DFT results

rhombohedral rubidium cadmium bromide (Rb4CdBr6) in R-3c, (10-11)-oriented surface, a half-occupied layer of Cd termination above Br
functional: r2SCAN+rVV10
surface energy: 0.36 J/m2

orthorhombic ordered Sr0.5Ca0.5TiO3 in Pmc21, (210)-oriented surface, O termination above O and O
functional: DFT-r2SCAN
surface energy: 1.28 J/m2

monoclinic beryllium arsenide (BeAs2) in C2/c, (001)-oriented surface, BeAs termination above 2 As
functional: DFT-r2SCAN
surface energy: 1.14 J/m2

monoclinic SrCaYRuO6 in Pc, (010)-oriented surface, O termination above O and Sr
functional: DFT-r2SCAN
surface energy: 1.32 J/m2

tetragonal Mn-Co-Ga compound MnCo3Ga4 in P4/mmm, (100)-oriented surface, a half-occupied layer of Ga termination above MnCo3
functional: DFT-r2SCAN
surface energy: 1.97 J/m2

Sr2In2O5 in C2/m, (100) surface, ending in O over SrO
functional: DFT-r2SCAN
surface energy: 0.68 J/m2

YIn(BO3)2 in R-3, (01-12) surface, ending in half a plane of O over half a plane of B2O2, half a plane of O and YIn
functional: DFT-r2SCAN
surface energy: 1.10 J/m2

Ba4CaS5 in R-3m, (10-17) surface, ending in half a plane of S over Ba, S, Ba, S and Ca
functional: r2SCAN+rVV10
surface energy: 0.62 J/m2

monoclinic scandium zirconium oxide (Sc6Zr2O) in C2/m, (001)-oriented surface, a half-occupied layer of O termination above 2 Sc
functional: DFT-r2SCAN
surface energy: 1.20 J/m2

β-Sr2GeN2, (001)-oriented surface, Ge termination above SrN
functional: DFT-r2SCAN
surface energy: 0.70 J/m2

monoclinic C3H12Li2N6O7S in C2/c, (001)-oriented surface, a half-occupied layer of H termination above a half-occupied layer of H, HON, H, N, Li, H2O, C3O3N2S, H2O, Li, N, H, HON and 2 H
functional: r2SCAN+rVV10
surface energy: 0.27 J/m2

monoclinic Ba2GeSe4 in P21/m, (10-1)-oriented surface, Ba termination above Se
functional: r2SCAN+rVV10
surface energy: 0.35 J/m2